Computed values

cubic NiGaAs [F-43m, No. 216]
functional: OFR2
E_f: -0.29 eV atom⁻¹

tetragonal In4AuCu [I422, No. 97]
functional: SOGGA11
E_f: -0.13 eV atom⁻¹

cubic Ca3AuN [Pm-3m, No. 221]
functional: optB88-vdW
remark: without LO-TO splitting
maximum zone-center phonon frequency (no LO-TO splitting): 317 cm⁻¹

CoWF6 [R-3], on the lattice of MnWF6
functional: MS-B86bl
average DOS within approximately ±0.2 eV of the Fermi level: 0.734 states/eV per atom
spin polarization ratio near the Fermi energy: -100 %
maximum spin magnetic moment on a single atom: 2.472 μ_B

trigonal Ba2NiPt2 [P-3m1, No. 164]
functional: HISS
compression modulus: 28 GPa

MgTl2SiSe4 [I-42m]
functional: DFT-HSE06
unit-cell edge length a: 8.150 Å
c-axis lattice parameter: 6.565 Å
density ρ: 5.918 g/cm3
mean nearest-neighbour distance: 2.579 Å

monoclinic Y2Si2S7 [C2/m, No. 12]
functional: DFT-r2SCAN
average distance from the S site to the atoms in its nearest-neighbour shell: 2.118 Å

tetragonal Fr2AsOCl4F [I4mm, No. 107]
functional: DFT-r2SCAN
remark: without LO-TO splitting
maximum zone-center phonon frequency (no LO-TO splitting): 851 cm⁻¹

Ti2TaSn [Cmcm]
functional: HISS
computed band gap Eg: 0.00 eV

Si2Al [P4/mmm]
functional: DFT-PBEsol
computed band gap Eg: 0.00 eV

tetragonal CaPtSiGe2 [I4mm, No. 107]
functional: PBEsol+SOC
average DOS within approximately ±0.2 eV of the Fermi level: 0.311 states/eV per atom

hexagonal Ca3ZnAl3Ge2 [P-62m, No. 189]
functional: DFT-PBEsol
E_f: -0.49 eV atom⁻¹

trigonal ordered Mg0.125Hg0.25Zn0.625S [P3m1, No. 156]
functional: DFT-PBEsol
compression modulus: 69 GPa

K2MgPbTe4 [I-42m]
functional: B3PW91
computed minimum direct band gap: 1.426 eV

tetragonal LaScSe2 [P4/mmm, No. 123]
functional: DFT-HSE06
volume: 24.8 Å³ per atom

rhombohedral Sc2Pd3Sn2 [R3m, No. 160]
functional: DFT-r2SCAN
computed band gap Eg: 0.00 eV

tetragonal MgSc2In [P4/mmm, No. 123]
functional: DFT-r2SCAN
average DOS within approximately ±0.2 eV of the Fermi level: 0.790 states/eV per atom
average Fermi velocity: 2.922 10⁵ m/s

cubic perovskite BaMoO3 [Pm-3m], -3% uniaxial strain along [111]
functional: PET-OMAD-S (machine-learned potential)
strain energy per atom: 7.638 meV per atom
longitudinal stress in uniaxial tension (+) or compression (−): -6.247 GPa

tetragonal TiAlC2 [P4/mmm, No. 123]
functional: DFT-r2SCAN
average DOS within approximately ±0.2 eV of the Fermi level: 0.517 states/eV per atom
average Fermi velocity: 4.447 10⁵ m/s
shear modulus (VRH average): 116.2 GPa
VRH-averaged elastic modulus E: 297.8 GPa
C11: 387.0 GPa
C12: 173.0 GPa

tetragonal La2RhNiB2N2 [P-4m2, No. 115]
functional: SevenNet-0 (machine-learned potential)
C44: 33.88 GPa
ν (Hill average): 0.384
longitudinal sound speed in the polycrystalline material: 5.407 km s⁻¹
aggregate shear-wave velocity VS: 2.351 km s⁻¹
elastic-constant Debye temperature TD: 331.5 K

hexagonal MgTi4SnC2 [P-6m2, No. 187]
functional: r2SCAN+rVV10
volume: 15.1 Å³ per atom

rhombohedral W2TaVC4 [R-3m, No. 166]
functional: SG4
average DOS within approximately ±0.2 eV of the Fermi level: 0.464 states/eV per atom

orthorhombic ZrTi2Ag3Zn3In3 [Cmm2, No. 35]
functional: MACE-MPA-0 (machine-learned potential)
E_f: -0.12 eV atom⁻¹

ZrNbCN [P4/mmm]
functional: DFT-PBEsol
unit-cell edge length a: 3.176 Å
c-axis lattice parameter: 4.533 Å
density ρ: 7.634 g/cm3
mean nearest-neighbour distance: 2.245 Å